First-principles data

* nitrogen substituting for oxygen in amorphous InGaZnO₄ generated with a cooling rate of 3 K/ps, original O-site coordination: 1 Zn + 2 In at 1.99, 2.03 and 2.05 Å, respectively: HISS (remark: a learned potential made the glass; not checked against measurements, and a related check on crystals missed; one site in one model) ΔE for filling V_O with ½N₂ (q = 0 → -1, E_F = E_CBM, negative if favorable) 0.49 eV, ΔE for filling V_O with ½N₂ (q = +2 → -1, E_F = E_CBM, negative if favorable) -0.98 eV